Q: What does r2SCAN+D3(BJ)-ATM give for the (010) surface of In2Ga3N3As2 (Cm) (7.2 Å film)?
A: The surface energy is 0.79 J/m².

Q: What does HSE12s+SOC give for cubic W3Nb(110) (Fm-3m, #225) (4.5 Å film) (remark: doubtful: it includes the strain energy of another functional's geometry)?
A: The surface energy is 3.41 J/m².

Q: What does PET-OMat-S (machine-learned potential) give for the (001) surface of YNiAl3 (Pnma) (10.6 Å film)?
A: The surface energy is 1.52 J/m².

Task: estimate the PBEsol result for monoclinic Sc6O5(010) (C2/m, #12) (9.4 Å film).
Answer: surface energy 1.80 J/m²

Task: estimate the PET-MAD-S 1.6 (machine-learned potential) result for hexagonal VHf6As2(10-10) (P-62m, #189) (12.7 Å film).
Answer: surface energy 1.64 J/m²

Task: estimate the r2SCAN result for cubic SnZnRh(110) (F-43m, #216) (6.4 Å film).
Answer: surface energy 1.14 J/m²

Q: What does SCAN+rVV10 give for orthorhombic HgCuSI(100) (Pna21, #33) (10.6 Å film) (remark: doubtful: it includes the strain energy of another functional's geometry)?
A: The surface energy is 0.25 J/m².

Q: What does r2SCAN give for monoclinic Ni8PtCo4(100) (C2/m, #12) (3.9 Å film)?
A: The surface energy is 2.56 J/m².